* amorphous InGaZnO4 cooled from the melt at 270 K/ps, Ga atom (with a share of the trapped electrons; neighbours O at 1.89, 1.90 and 1.91 Å; nearest metal Ga at 2.37 Å; 2.28 Å from the defect) at interstitial H (charge -1; as a hydroxyl; nearest metals Ga at 2.3 Å, Ga at 2.6 Å, In at 2.9 Å, Ga at 2.9 Å and Zn at 3.0 Å): LAK on r²SCAN geometries (remark: such values missed their lab check; a learned potential made the glass; metals trap two of the electrons, and in HSE06 such forms are almost never as stable as charge +1; includes a lasting rearrangement of the glass) ⁷¹Ga C_Q -19.4 MHz, quadrupole asymmetry parameter η 0.28
* am-Ga2O3, Ga atom (with a share of the trapped electrons; neighbours O at 1.90, 1.94 and 1.99 Å; nearest metal Ga at 2.46 Å; 1.87 Å from the defect) at an O vacancy (charge 0; the missing O was bonded to 3 Ga; nearest metals Ga at 1.7 Å, Ga at 1.9 Å, Ga at 3.1 Å, Ga at 3.2 Å and Ga at 3.7 Å): HSE06 on r²SCAN geometries (remark: such values missed their lab check; a learned potential made the glass; includes a lasting rearrangement of the glass; the sign means little, as η is near 1) ⁷¹Ga C_Q 27.9 MHz, quadrupole asymmetry parameter η 0.99